Computed values

Ba2ZnMoO6 in Fm-3m by HSE06 => optical permittivity ε_opt 4.63, refraction index 2.15, birefringence Δn 0.000, sub-bandgap reflectance 0.133, optical polarizability 17.4 Å³ per formula unit
K3InP2 in Ibam by HSE06 => optical permittivity ε_opt 5.56, refraction index 2.36, birefringence Δn 0.282, sub-bandgap reflectance 0.163, optical polarizability 26.6 Å³ per formula unit
cubic TiP2O7 in Pa-3 by HSE06 => optical permittivity ε_opt 3.09, refraction index 1.76, birefringence Δn 0.000, sub-bandgap reflectance 0.076, optical polarizability 13.2 Å³ per formula unit
CuTeF6 in P-1 by HSE06 => optical permittivity ε_opt 2.80, refraction index 1.67, birefringence Δn 0.115, sub-bandgap reflectance 0.063, optical polarizability 10.3 Å³ per formula unit
NiAlF5 in Immm by HSE06 => optical permittivity ε_opt 2.09, refraction index 1.45, birefringence Δn 0.035, sub-bandgap reflectance 0.033, optical polarizability 5.05 Å³ per formula unit
MnGa2S4 in I-4 by HSE06 => optical permittivity ε_opt 5.12, refraction index 2.26, birefringence Δn 0.013, sub-bandgap reflectance 0.150, optical polarizability 21.1 Å³ per formula unit
Ag2Co3F8 in C2/m by r2SCAN+U and HSE06 => optical permittivity ε_opt 2.47, ε_ion 4.19, refraction index 1.57, birefringence Δn 0.034, sub-bandgap reflectance 0.049, optical polarizability 14.3 Å³ per formula unit
trirutile-type Al2TeO6 by HSE06 => optical permittivity ε_opt 3.46, refraction index 1.86, birefringence Δn 0.072, sub-bandgap reflectance 0.090, optical polarizability 9.31 Å³ per formula unit
BaSrSnO4 in Cmcm by r²SCAN (remark: has imaginary modes) => optical permittivity ε_opt 3.83, refraction index 1.96, birefringence Δn 0.028, sub-bandgap reflectance 0.105, optical polarizability 12.7 Å³ per formula unit, highest polar LO phonon frequency 753 1/cm
FeScIrO6 in P-31c by HSE06 => optical permittivity ε_opt 8.64, refraction index 2.94, birefringence Δn 0.022, sub-bandgap reflectance 0.242, optical polarizability 16.7 Å³ per formula unit
cubic RbClO4 by HSE06 => optical permittivity ε_opt 2.04, refraction index 1.43, birefringence Δn 0.000, sub-bandgap reflectance 0.031, optical polarizability 6.77 Å³ per formula unit; vs measured: RbClO4 (Pnma): refractive index = 1.4701 (at 589 nm)
hexagonal KLiSO4 by HSE06 => optical permittivity ε_opt 2.15, refraction index 1.47, birefringence Δn 0.001, sub-bandgap reflectance 0.036, optical polarizability 6.51 Å³ per formula unit; vs measured: refractive index = 1.4703 (single crystal, at 656 nm, along c), size of the birefringence = 0.0006 (II, at 546.1 nm)
Rb2Sn2O3 in R-3m by r²SCAN => optical permittivity ε_opt 4.44, ε_ion 4.57, refraction index 2.11, birefringence Δn 0.163, sub-bandgap reflectance 0.127, optical polarizability 20.8 Å³ per formula unit
CsTaI6 in C2/c by r2SCAN and r2SCAN+rVV10 => optical permittivity ε_opt 6.12, ε_ion 6.04, refraction index 2.47, birefringence Δn 0.175, sub-bandgap reflectance 0.180, optical polarizability 48.7 Å³ per formula unit
AgP2O6 in Cmcm by HSE06 => optical permittivity ε_opt 3.72, refraction index 1.93, birefringence Δn 0.465, sub-bandgap reflectance 0.100, optical polarizability 12.9 Å³ per formula unit
BaZr(AsO4)2 in C2/m by HSE06 => optical permittivity ε_opt 2.96, refraction index 1.72, birefringence Δn 0.010, sub-bandgap reflectance 0.070, optical polarizability 18.2 Å³ per formula unit